Relaxed structures from a DFT study of N on As's site at the Ga core of the 30° Shockley partial in GaAs (F-43m)

They can include metastable forms and reference structures, such as a clean host or a free molecule. Learned potentials proposed many of the starting structures, and made any amorphous part.

The defect in the dipole's cell (As287Ga288N), relaxed in r2SCAN:
576
Lattice="21.4436 -19.6645 0.9696 20.3312 19.6645 -0.8532 0 0 16.0337" pbc="T T T"
As 12.491 9.426 -0.363
Ga 28.727 10.214 -0.288
As 17.193 6.142 -0.183
Ga 26.459 6.933 -0.203
As 19.488 9.398 -0.163
As 26.428 9.385 -0.209
Ga 21.806 10.207 -0.157
Ga 14.818 10.257 -0.249
As 14.834 12.732 -0.237
Ga 24.117 13.475 -0.151
As 21.914 2.852 -0.068
Ga 17.26 3.689 -0.115
Ga 24.22 3.668 -0.093
As 24.152 6.121 -0.149
Ga 19.517 6.945 -0.149
As 21.806 12.661 -0.123
Ga 17.18 13.5 -0.142
As 24.138 15.93 -0.077
As 17.251 15.953 -0.054
Ga 22.033 0.399 0.049
Ga 19.577 16.785 -0.028
As 12.969 -0.456 0.142
Ga 15.215 0.417 0.055
Ga 26.867 -2.856 0.242
Ga 12.989 -2.918 0.287
As 29.292 -6.935 0.405
As 31.639 -3.592 0.402
Ga 10.732 -6.31 0.468
Ga 31.617 -6.063 0.503
As 10.759 -3.899 0.475
As 8.395 -7.015 0.594
Ga 6.102 -2.904 0.719
Ga 33.984 -2.788 0.867
As 6.136 -0.429 0.858
Ga 3.897 0.442 0.964
As 41.159 -0.412 1.068
As 34.126 -0.346 1.121
Ga 38.846 0.421 1.111
As 4.216 2.884 1.202
Ga 6.578 3.688 1.267
Ga 34.487 3.696 1.449
As 6.633 6.145 1.369
As 34.529 6.152 1.514
Ga 8.978 6.934 1.557
Ga 11.324 10.26 1.62
As 11.425 2.813 1.683
As 32.183 2.976 1.674
As 13.686 6.141 1.721
Ga 29.915 6.976 1.664
As 29.896 9.419 1.69
As 9.58 -0.623 1.766
Ga 13.741 3.683 1.798
Ga 27.686 3.671 1.85
As 27.625 6.127 1.79
Ga 16.012 6.966 1.801
As 15.991 9.428 1.773
As 22.962 9.389 1.844
Ga 18.322 10.222 1.835
Ga 25.273 10.199 1.805
As 25.264 12.651 1.835
As 18.433 2.863 1.914
As 25.387 2.852 1.913
Ga 20.747 3.673 1.924
As 20.68 6.126 1.865
Ga 22.994 6.935 1.856
As 18.333 12.678 1.866
Ga 20.655 13.492 1.887
As 30.03 -0.421 1.971
Ga 25.536 0.4 2.011
As 20.705 15.949 1.969
Ga 23.021 16.775 1.953
As 16.28 -0.412 2.115
As 23.231 -0.42 2.051
Ga 11.764 0.398 2.075
Ga 18.58 0.413 2.073
As 18.706 -16.789 2.188
Ga 21.025 -15.963 2.163
As 21.097 -13.508 2.245
As 21.045 -3.685 2.192
Ga 16.411 -2.867 2.218
Ga 23.359 -2.871 2.195
Ga 16.492 -12.683 2.299
Ga 23.418 -12.687 2.258
As 16.5 -10.23 2.329
As 23.445 -10.231 2.288
Ga 18.808 -9.411 2.287
Ga 25.77 -9.416 2.333
As 18.789 -6.957 2.272
As 25.765 -6.959 2.308
Ga 21.101 -6.139 2.257
As 14.119 -3.705 2.307
As 28.05 -3.683 2.291
Ga 30.372 -2.83 2.329
Ga 32.169 0.627 2.343
Ga 14.158 -6.161 2.351
Ga 28.09 -6.137 2.382
Ga 9.558 -3.014 2.408
As 30.446 -10.255 2.485
Ga 11.878 -9.447 2.466
As 11.864 -7.003 2.495
As 32.788 -6.93 2.539
Ga 7.237 -6.207 2.615
As 7.253 -3.761 2.669
Ga 7.486 0.413 2.748
Ga 35.126 -6.135 2.75
As 35.179 -3.679 2.841
Ga 37.535 -2.889 2.926
As 2.804 -0.423 2.962
Ga 0.511 0.421 3.011
As 37.762 -0.437 3.12
Ga 35.483 0.38 3.148
As 7.792 2.827 3.26
As 35.607 2.855 3.432
Ga 33.387 6.963 3.546
Ga 10.166 3.59 3.609
As 10.16 6.076 3.595
Ga 31.083 3.836 3.688
As 31.054 6.249 3.677
Ga 12.489 6.939 3.701
As 12.491 9.413 3.652
Ga 28.743 10.209 3.718
As 14.926 2.861 3.848
As 28.841 2.855 3.846
As 17.183 6.143 3.826
Ga 26.47 6.942 3.802
As 19.485 9.4 3.843
As 26.435 9.393 3.798
Ga 14.822 10.234 3.775
As 14.84 12.695 3.801
As 21.921 2.853 3.938
Ga 17.251 3.684 3.897
Ga 24.226 3.667 3.913
As 24.163 6.121 3.857
Ga 19.511 6.945 3.86
Ga 21.805 10.213 3.85
As 21.812 12.671 3.881
Ga 17.174 13.494 3.876
Ga 24.128 13.487 3.855
As 24.177 15.948 3.927
Ga 22.072 0.402 4.048
Ga 28.914 0.376 3.997
As 17.226 15.948 3.965
Ga 19.554 16.776 3.988
As 19.774 -0.415 4.068
As 26.63 -0.425 4.068
Ga 15.059 0.415 4.089
As 22.168 -16.784 4.163
Ga 17.567 -15.967 4.215
Ga 24.501 -15.955 4.179
As 17.58 -3.691 4.218
As 24.532 -3.693 4.225
Ga 19.882 -2.868 4.188
As 12.734 -0.434 4.198
As 17.634 -13.509 4.29
As 24.577 -13.5 4.266
Ga 19.944 -12.687 4.259
Ga 26.91 -12.685 4.331
As 19.963 -10.23 4.289
Ga 15.35 -9.421 4.346
Ga 22.279 -9.412 4.289
As 15.329 -6.97 4.339
As 22.264 -6.957 4.272
Ga 17.632 -6.144 4.279
Ga 24.585 -6.146 4.298
Ga 12.942 -2.885 4.3
Ga 26.85 -2.869 4.26
As 13.055 -10.26 4.43
As 26.946 -10.224 4.352
As 29.296 -6.933 4.412
As 31.657 -3.583 4.409
Ga 29.281 -9.405 4.462
Ga 10.675 -6.15 4.488
Ga 31.626 -6.064 4.506
As 10.64 -3.668 4.499
As 8.389 -7.004 4.603
Ga 6.167 -2.905 4.721
As 6.394 -0.437 4.816
Ga 32.261 0.633 4.836
Ga 34.035 -2.837 4.855
Ga 4.059 0.416 4.934
As 41.134 -0.424 5.116
As 34.395 -0.424 5.233
Ga 38.849 0.42 5.181
As 4.236 2.873 5.199
Ga 6.588 3.677 5.26
As 6.641 6.139 5.365
Ga 34.507 3.737 5.473
As 34.537 6.178 5.537
As 32.228 2.955 5.631
Ga 8.982 6.934 5.559
Ga 11.324 10.265 5.628
As 11.384 2.79 5.715
As 13.674 6.124 5.738
Ga 29.913 6.987 5.715
As 29.896 9.426 5.716
Ga 13.722 3.659 5.818
Ga 27.675 3.679 5.833
As 27.622 6.133 5.802
Ga 16.005 6.954 5.818
As 15.989 9.417 5.798
As 22.961 9.386 5.849
Ga 18.321 10.216 5.845
Ga 25.272 10.193 5.813
As 25.258 12.644 5.846
As 18.439 2.864 5.918
As 25.38 2.852 5.927
Ga 20.753 3.672 5.931
As 20.682 6.125 5.869
Ga 22.997 6.933 5.86
As 18.337 12.672 5.877
Ga 20.658 13.491 5.895
Ga 23.027 16.782 5.949
As 30.255 -0.352 5.96
Ga 18.6 0.412 6.046
As 20.711 15.948 5.971
As 16.307 -0.419 6.063
As 23.203 -0.423 6.086
Ga 25.496 0.399 6.064
As 18.703 -16.785 6.21
Ga 21.02 -15.957 6.181
As 21.043 -3.686 6.209
Ga 16.413 -2.873 6.211
Ga 23.356 -2.873 6.211
As 21.096 -13.502 6.257
Ga 16.503 -12.674 6.313
Ga 23.416 -12.677 6.269
As 16.504 -10.223 6.345
As 23.447 -10.221 6.297
Ga 18.811 -9.407 6.301
Ga 25.774 -9.406 6.344
As 18.788 -6.954 6.288
As 25.775 -6.947 6.317
Ga 14.163 -6.168 6.345
Ga 21.1 -6.139 6.271
As 14.121 -3.713 6.284
As 28.077 -3.659 6.296
Ga 30.403 -2.784 6.331
Ga 11.625 0.387 6.271
Ga 11.885 -9.464 6.439
As 11.87 -7.018 6.435
Ga 28.104 -6.12 6.389
As 30.448 -10.255 6.492
As 32.786 -6.925 6.552
Ga 7.231 -6.223 6.632
Ga 9.524 -3.011 6.622
As 7.226 -3.78 6.712
Ga 35.126 -6.137 6.777
As 35.169 -3.682 6.88
As 2.841 -0.414 6.917
Ga 7.343 0.435 6.942
Ga 37.522 -2.882 6.954
Ga 0.542 0.421 6.997
As 9.512 -0.615 7.249
As 37.711 -0.426 7.188
Ga 35.428 0.431 7.329
As 7.754 2.855 7.286
As 35.595 2.888 7.475
Ga 10.145 3.611 7.631
As 10.153 6.092 7.607
Ga 33.382 6.967 7.572
Ga 31.097 3.696 7.684
As 31.081 6.153 7.684
Ga 12.486 6.949 7.712
As 12.491 9.426 7.662
Ga 28.73 10.207 7.734
As 28.817 2.882 7.847
As 17.193 6.142 7.835
Ga 26.463 6.93 7.816
As 26.429 9.382 7.808
Ga 14.821 10.25 7.795
As 14.84 12.72 7.833
Ga 29.027 0.443 7.937
As 14.948 2.857 7.854
Ga 17.261 3.689 7.901
Ga 24.225 3.667 7.927
As 24.155 6.119 7.868
Ga 19.517 6.945 7.866
As 19.488 9.398 7.851
Ga 21.806 10.207 7.857
As 21.805 12.662 7.89
Ga 17.182 13.496 7.885
Ga 24.116 13.476 7.863
As 24.137 15.931 7.936
As 21.918 2.851 7.951
As 17.251 15.949 7.968
Ga 19.577 16.783 7.997
As 19.733 -0.412 8.088
As 26.724 -0.41 8.051
Ga 15.215 0.417 8.071
Ga 22.04 0.399 8.075
As 22.177 -16.784 8.17
Ga 17.569 -15.964 8.242
Ga 24.509 -15.956 8.181
As 17.563 -3.686 8.23
As 24.549 -3.682 8.233
Ga 19.868 -2.865 8.198
As 12.969 -0.456 8.158
As 17.636 -13.507 8.307
As 24.581 -13.5 8.267
Ga 19.946 -12.685 8.272
Ga 26.917 -12.692 8.334
As 19.968 -10.228 8.3
Ga 22.284 -9.408 8.3
As 22.274 -6.952 8.281
Ga 17.62 -6.141 8.29
Ga 24.595 -6.136 8.306
Ga 12.988 -2.919 8.303
Ga 26.872 -2.858 8.265
As 13.034 -10.242 8.448
As 26.95 -10.227 8.359
Ga 15.339 -9.421 8.36
As 15.314 -6.966 8.352
As 29.295 -6.93 8.423
As 31.64 -3.574 8.428
Ga 29.282 -9.403 8.469
Ga 10.732 -6.312 8.482
Ga 31.621 -6.051 8.516
As 10.758 -3.901 8.489
As 8.396 -7.02 8.612
Ga 6.1 -2.904 8.733
Ga 34.002 -2.813 8.887
As 6.134 -0.428 8.872
Ga 3.896 0.444 8.977
As 41.173 -0.417 9.131
Ga 38.864 0.413 9.203
As 4.216 2.887 9.216
As 34.231 -0.396 9.34
Ga 6.579 3.692 9.282
As 6.636 6.151 9.386
Ga 34.496 3.696 9.543
As 34.534 6.15 9.56
Ga 8.981 6.943 9.575
Ga 11.329 10.281 9.64
As 11.426 2.813 9.699
As 32.198 2.952 9.708
As 13.687 6.14 9.739
Ga 29.922 6.963 9.702
As 29.899 9.41 9.715
As 9.579 -0.623 9.776
Ga 13.742 3.682 9.816
As 27.627 6.127 9.813
Ga 16.015 6.959 9.824
As 15.997 9.418 9.804
Ga 25.273 10.198 9.82
As 25.264 12.65 9.849
As 18.433 2.862 9.93
As 25.391 2.852 9.937
Ga 20.748 3.672 9.941
Ga 27.689 3.672 9.878
As 20.68 6.125 9.88
Ga 22.994 6.935 9.871
As 22.962 9.389 9.858
Ga 18.327 10.217 9.854
As 18.341 12.671 9.887
Ga 20.662 13.487 9.906
As 30.079 -0.39 10.008
As 20.713 15.942 9.987
Ga 23.027 16.774 9.97
As 16.279 -0.413 10.132
As 23.244 -0.417 10.079
Ga 11.762 0.398 10.091
Ga 18.578 0.412 10.09
Ga 25.555 0.4 10.052
As 18.71 -16.792 10.228
Ga 21.028 -15.962 10.193
As 21.047 -3.683 10.21
Ga 16.41 -2.867 10.234
Ga 23.362 -2.869 10.215
As 21.1 -13.506 10.267
Ga 16.496 -12.683 10.33
Ga 23.421 -12.683 10.278
As 23.45 -10.226 10.307
Ga 18.809 -9.41 10.307
As 18.79 -6.956 10.291
As 25.774 -6.95 10.327
Ga 21.102 -6.137 10.276
As 14.117 -3.706 10.323
As 28.07 -3.666 10.312
As 16.502 -10.231 10.351
Ga 25.776 -9.407 10.352
Ga 14.157 -6.162 10.367
Ga 28.101 -6.12 10.401
Ga 9.557 -3.013 10.421
Ga 30.396 -2.8 10.374
Ga 32.243 0.603 10.384
As 30.452 -10.241 10.503
Ga 11.878 -9.449 10.479
As 11.863 -7.005 10.508
As 32.797 -6.899 10.56
Ga 7.237 -6.207 10.629
As 7.252 -3.76 10.683
Ga 35.123 -6.077 10.81
Ga 7.489 0.415 10.76
As 35.17 -3.592 10.925
Ga 37.547 -2.887 10.951
As 2.828 -0.425 10.986
Ga 0.543 0.42 11.045
As 37.707 -0.437 11.214
As 7.794 2.83 11.274
Ga 35.371 0.269 11.517
As 35.585 2.795 11.53
Ga 10.168 3.593 11.625
As 10.163 6.08 11.611
Ga 33.378 6.981 11.568
Ga 31.109 3.785 11.739
As 31.065 6.211 11.71
Ga 12.491 6.943 11.717
As 12.493 9.421 11.667
Ga 28.741 10.212 11.734
As 17.187 6.135 11.844
Ga 26.467 6.943 11.82
As 26.434 9.395 11.814
Ga 14.822 10.241 11.795
As 14.848 12.709 11.824
As 14.926 2.859 11.864
As 28.848 2.858 11.876
Ga 17.252 3.679 11.914
Ga 24.224 3.669 11.932
As 24.161 6.123 11.873
Ga 19.512 6.942 11.877
As 19.49 9.397 11.86
Ga 21.809 10.21 11.867
As 21.818 12.667 11.899
Ga 17.187 13.492 11.895
Ga 24.132 13.485 11.872
As 24.182 15.945 11.944
As 21.92 2.854 11.955
As 17.241 15.94 11.982
Ga 19.567 16.768 12.006
As 19.772 -0.415 12.084
As 26.687 -0.414 12.103
Ga 15.056 0.413 12.105
Ga 22.069 0.403 12.065
Ga 28.992 0.388 12.058
As 22.183 -16.783 12.185
Ga 24.512 -15.948 12.197
As 17.579 -3.69 12.235
As 24.54 -3.687 12.242
Ga 19.881 -2.867 12.204
As 12.731 -0.435 12.214
Ga 17.554 -16.002 12.26
As 17.626 -13.532 12.317
As 24.586 -13.491 12.284
Ga 19.937 -12.697 12.279
Ga 26.92 -12.671 12.349
As 19.961 -10.236 12.308
Ga 22.278 -9.413 12.306
As 22.267 -6.956 12.289
Ga 17.631 -6.143 12.296
Ga 24.589 -6.141 12.314
Ga 12.94 -2.885 12.315
Ga 26.861 -2.861 12.279
As 13.049 -10.248 12.449
As 26.962 -10.205 12.369
Ga 15.349 -9.418 12.365
As 15.328 -6.968 12.356
As 29.33 -6.887 12.428
As 31.743 -3.461 12.437
Ga 29.3 -9.372 12.478
Ga 10.673 -6.147 12.501
Ga 31.67 -5.978 12.521
As 10.638 -3.665 12.514
As 8.387 -7.002 12.618
Ga 6.17 -2.904 12.737
As 6.411 -0.438 12.832
Ga 34.123 -2.425 12.929
Ga 32.565 0.497 12.866
Ga 4.083 0.417 12.952
As 41.161 -0.434 13.138
N 34.381 -0.391 13.195
Ga 38.878 0.398 13.206
As 4.246 2.875 13.216
Ga 6.595 3.681 13.276
As 6.647 6.145 13.381
Ga 34.503 3.798 13.509
As 34.531 6.22 13.559
Ga 8.987 6.943 13.573
Ga 11.33 10.281 13.639
As 11.384 2.79 13.731
As 32.282 2.869 13.664
Ga 29.91 6.988 13.725
As 29.894 9.428 13.729
Ga 13.722 3.657 13.833
As 13.675 6.123 13.752
As 27.619 6.135 13.819
Ga 16.006 6.949 13.832
As 15.994 9.411 13.806
Ga 25.271 10.194 13.83
As 18.438 2.862 13.936
As 25.378 2.853 13.942
Ga 20.751 3.672 13.947
Ga 27.673 3.68 13.856
As 20.682 6.125 13.887
Ga 22.995 6.934 13.877
As 22.961 9.386 13.867
Ga 18.326 10.212 13.862
As 25.259 12.644 13.865
As 18.344 12.667 13.894
Ga 20.665 13.486 13.912
As 30.389 -0.338 14.003
As 20.719 15.942 13.99
Ga 23.034 16.779 13.966
As 16.304 -0.418 14.078
As 23.204 -0.422 14.096
Ga 18.596 0.412 14.061
Ga 25.498 0.399 14.072
As 18.725 -16.805 14.233
Ga 21.032 -15.956 14.199
As 21.043 -3.685 14.224
Ga 16.412 -2.872 14.227
Ga 23.355 -2.872 14.225
As 21.099 -13.503 14.274
Ga 16.506 -12.666 14.332
Ga 23.419 -12.675 14.286
As 23.451 -10.219 14.313
Ga 18.812 -9.405 14.317
As 18.789 -6.952 14.304
As 25.782 -6.943 14.332
Ga 21.1 -6.138 14.287
As 14.12 -3.71 14.301
As 28.085 -3.653 14.312
Ga 30.407 -2.771 14.345
Ga 11.624 0.387 14.289
As 16.505 -10.218 14.362
Ga 25.778 -9.401 14.36
Ga 14.162 -6.164 14.361
Ga 28.112 -6.112 14.402
As 30.454 -10.242 14.507
Ga 11.878 -9.451 14.454
As 11.866 -7.008 14.451
As 32.788 -6.9 14.561
Ga 7.231 -6.22 14.648
Ga 9.524 -3.011 14.641
As 7.227 -3.778 14.73
Ga 35.105 -6.062 14.751
As 35.168 -3.569 14.873
As 2.864 -0.418 14.93
Ga 35.217 0.296 14.943
Ga 37.543 -2.866 14.962
Ga 0.573 0.419 15.005
Ga 7.348 0.435 14.963
As 37.603 -0.413 15.133
As 9.514 -0.616 15.273
As 7.756 2.856 15.304
As 35.569 2.79 15.428
Ga 10.146 3.611 15.647
As 10.153 6.092 15.621
Ga 33.367 6.994 15.585
Ga 31.106 3.688 15.673
As 31.077 6.151 15.685
Ga 12.487 6.948 15.724
Ga 29.041 0.432 15.927
As 14.947 2.858 15.871
As 28.823 2.875 15.857
As 19.729 -0.413 16.102
As 26.726 -0.409 16.05
As 22.19 -16.786 16.184
Ga 17.537 -15.999 16.235
Ga 24.518 -15.955 16.197
As 17.562 -3.685 16.246
As 24.546 -3.684 16.246
Ga 19.868 -2.865 16.214
As 17.624 -13.53 16.316
As 24.584 -13.5 16.283
Ga 19.935 -12.696 16.286
Ga 26.919 -12.693 16.35
As 19.963 -10.236 16.314
Ga 22.28 -9.413 16.315
As 22.272 -6.956 16.296
Ga 17.62 -6.14 16.306
Ga 24.594 -6.139 16.32
As 26.949 -10.23 16.374
Ga 15.337 -9.415 16.375
As 15.313 -6.962 16.367
As 13.027 -10.222 16.463
Ga 29.281 -9.407 16.486
